wurtzite GaN, complex formed by F at an interstitial site and a S-for-N substitution, charge 0, Cs symmetry, local vibrational mode: the 5th highest of 7, in a phonon gap / r²SCAN / fractional contribution to the kinetic energy of the mode from one nitrogen atom located 2.43 Å from the defect fluorine 0.02 / angle between the c axis and the displacement of the defect F atom 61 °
cubic Y2O3 (Ia-3, cubic), complex formed by a missing Y atom and a N-for-O substitution, charge +2, C1 symmetry, local vibrational mode: the highest of 3 / r²SCAN / mode kinetic energy fraction on the defect N 0.52 / fractional contribution to the kinetic energy of the mode from one oxygen atom located 1.26 Å from the defect nitrogen 0.32 / fractional contribution to the kinetic energy of the mode from one oxygen atom located 1.27 Å from the defect nitrogen 0.17 / vibration angle of the defect's N atom from a ⟨111⟩ direction 10 °